First-principles data

rhombohedral Nb<sub>2</sub>Ti<sub>2</sub>LaLi<sub>3</sub>O<sub>12</sub> (R3) by HSE06 -> volume 11 Å³/atom
Zr2BN (Cmcm) by phonons alone in r²SCAN, at 300 K -> mean free path of electrons at 300 K in r2SCAN, with any correction for spin-orbit coupling 7.0 nm, phonon-limited resistivity at 300 K 31.73 μΩ cm
cubic MoKO<sub>3</sub> (Pm-3m) by r2SCAN -> net moment 0.0 μB/atom
CuAu3O6 (P1), temperature: 900, bands: hse06, carriers: electrons, doping: 19 by r²SCAN's bands fitted to HSE06's (with spin-orbit coupling) -> band gap of the bands used, in HSE06 with spin-orbit coupling 1.76 eV
(210) L10 HgPt surface by r2SCAN -> surface energy 0.9 J/m2
AlSb, temperature: 300 by Boltzmann equation in r²SCAN+rVV10 -> mean lattice thermal conductivity at 300 K by the Boltzmann equation in r2SCAN 56.38 W/(m K), lattice thermal conductivity in its worst direction at 300 K by the Boltzmann equation in r2SCAN 56.38 W/(m K), ratio of the best direction's lattice thermal conductivity to the worst's at 300 K by the Boltzmann equation in r2SCAN 1.00, mean width of the phonons, as a share of their frequency, in r2SCAN with dispersion forces at 300 K 0.2 %, share of the lattice thermal conductivity that is tunnelling between modes at 300 K by the Boltzmann equation in r2SCAN 0.58 %; vs experiment: thermal conductivity = 60 W/(m K) (sphalerite, 300 K)
orthorhombic VTiO<sub>4</sub> (Aem2) by HSE06 -> calculated least direct gap 2.82 eV
tetragonal HfMgLi (P4/nmm) by r²SCAN, from the Fermi surface -> mean plasma frequency 3.58 eV